Computed values

We ran rigid-ion Morse (force field) on tetragonal BaTiO3 (P4mm) (+1% uniaxial strain along [001]) (remark: doubtful) and found that its strain energy is 0.522 meV/atom and its σ$_{uniaxial}$ (tensile > 0) is 1.274 GPa.

We ran r²SCAN+D3(BJ) on Ga$_2$In$_6$Te$_3$Se$_5$ (No. 6) ((001) biaxial strain, ε = -2%) and found that its strain energy is 6.716 meV/atom and its average in-plane stress (tensile positive) is -1.745 GPa.

We ran optB88-vdW on Cd$_3$Y (No. 225) (at 3 GPa) and found that its near-Fermi-level density of states (DOS, window half-width ≈ 0.2 eV) is 0.334 states/eV per atom and its mean carrier speed at the Fermi energy is 8.200 10⁵ m/s.

When SrKCO$_3$F (No. 187) (+1.5% uniaxial deformation along [0001]) is calculated with GGA-PBEsol, the static k value is 11.8.

When α-titanium (applied [0001]–[1-100] shear of +3.6%) is calculated with GFN1-xTB (tight binding), the lowest optical-branch frequency at the BZ center (negative for an imaginary mode) is 150.1 1/cm.

When ZrAl$_2$CaO$_6$ (No. 155) is calculated with SCAN, the hole effective mass (harmonic mean over directions) is 1.011 mₑ.

When Y2Ni3SbCl (R3m) is calculated with GGA-PBE, the enthalpy of formation is -0.52 eV atom⁻¹.

We ran HSE06@PBE on HfGe$_2$SiO$_8$ (No. 65) (+2.4% uniaxial deformation along [010]) and found that its computed minimum direct band gap is 4.131 eV.

We ran GW (G₀W₀@PBE) on ordered CdS$_{0.5}$Se$_{0.5}$ (No. 115) and found that its computed band-gap energy is 1.46 eV.

When Mn$_2$ScYO$_6$ (No. 164) is calculated with MACE-MPA-0 (machine-learned potential) (remark: not the ground state), the C$_{44}$ is 99.32 GPa.

We ran GGA-PBE on PtCoO2 (R-3m) (-2.25% biaxial strain in the (0001) plane) and found that its mean carrier speed at the Fermi energy is 5.253 10⁵ m/s and its average in-plane stress (tensile positive) is -10.25 GPa.

We ran PBEsol+D3 on a 2D slab of ordered Ge$_{0.5}$Sn$_{0.5}$I$_2$ (biaxial in-plane strain ε = -1.5%) (remark: doubtful) and found that its hole effective mass (harmonic mean over directions) is 1.330 mₑ.

We ran GGA-PBE on InNO$_4$ (No. 154) (-3% uniaxial deformation along [11-20]) and found that its atomic volume is 10.3 Å³ per atom.

We ran GGA-PBEsol on ordered In$_{0.5}$Al$_{1.5}$O$_3$ (No. 146) ((0001) biaxial strain, ε = -1.2%) and found that its out-of-plane strain normal to (0001) is 0.773 %.

When PbTiBa$_2$O$_6$ (No. 225) is calculated with GGA-PBEsol, the atomic volume is 13.9 Å³ per atom.

We ran PW91 on Al$_2$Ni (No. 71) and found that its near-Fermi-level density of states (DOS, window half-width ≈ 0.2 eV) is 0.263 states/eV per atom and its mean carrier speed at the Fermi energy is 7.799 10⁵ m/s.

We ran SevenNet-0 (machine-learned potential) on TiGeO$_4$ (No. 65) (remark: without LO-TO splitting) and found that its maximum zone-center phonon frequency (no LO-TO splitting) is 745 1/cm.

We ran GGA-PBEsol on ordered In$_{0.25}$Al$_{0.75}$Sb (No. 6) (at 0.5 GPa) and found that its computed minimum direct band gap is 0.709 eV.

We ran MACE-MPA-0 (machine-learned potential) on ZrBaGe$_2$ (No. 31) (+1% uniaxial deformation along [010]) and found that its strain energy is 0.496 meV/atom and its σ$_{uniaxial}$ (tensile > 0) is 0.632 GPa.

When ordered ZnS$_{0.5}$Se$_{0.5}$ (No. 123) is calculated with GGA-PBEsol, the C$_{33}$ is 174.1 GPa and the C$_{44}$ is 48.69 GPa.

We ran r²SCAN on BiCuO$_2$ (No. 166) (remark: doubtful) and found that its near-Fermi-level density of states (DOS, window half-width ≈ 0.2 eV) is 0.088 states/eV per atom.

We ran GGA-PBEsol on In$_3$AlN$_2$As$_2$ (No. 6) (-1.5% uniaxial deformation along [100]) and found that its first-shell Al bond distance (max.) is 2.021 Å and its mean lateral strain ε$_{lat}$ is 0.519 %.

When Cd$_2$Fe$_4$Dy (No. 140) is calculated with GGA-PBE, the lattice parameter a is 7.447 Å and the lattice parameter c is 8.893 Å.

We ran HSE06@PBE on TaSbO$_5$ (No. 6) (-4.5% equibiaxial strain in (001), other strain components zero) and found that its computed minimum direct band gap is 4.272 eV.

When ordered Ga$_{0.875}$Al$_{0.125}$N (No. 8) (-1.5% uniaxial deformation along [010]) is calculated with GGA-PBE, the computed band-gap energy is 1.95 eV.

We ran GGA-PBEsol on NiPtCoFe (No. 47) ((001) biaxial strain, ε = +1%) and found that its near-Fermi-level density of states (DOS, window half-width ≈ 0.2 eV) is 0.776 states/eV per atom, its mean carrier speed at the Fermi energy is 3.492 10⁵ m/s, its electron spin polarization in an energy window around E$_F$ is -53.66 % and its highest spin magnetic moment among all atomic sites is 2.924 Bohr magnetons.

We ran PET-OMat-S (machine-learned potential) on Nb$_2$VGeSi$_5$ (No. 107) and found that its C$_{44}$ is 149.0 GPa and its VRH Poisson's ratio is 0.233.

We ran PET-OMAD-S (machine-learned potential) on Ga$_3$PAs$_2$ (No. 44) and found that its enthalpy of formation is -0.34 eV atom⁻¹.

When ordered Ge$_{0.5}$Si$_{2.5}$N$_4$ (No. 82) (+1.6% equibiaxial strain in (001), other strain components zero) is calculated with GGA-PBEsol, the computed band-gap energy is 3.39 eV.

When CsLuS2 (P63/mmc) is calculated with GGA-PBEsol, the atomic volume is 26.7 Å³ per atom.

We ran AM05 on ZnMg$_3$Si$_2$O$_8$ (No. 166) and found that its atomic volume is 9.6 Å³ per atom.

We ran GGA-PBE on TaAs (tantalum arsenide) (No. 109) and found that its atomic volume is 17.8 Å³ per atom.